Calculated properties

crystal, space group, theory, ΔH_f [eV per atom]
Ru3Bi3O11, Pn-3, r2SCAN, -1.24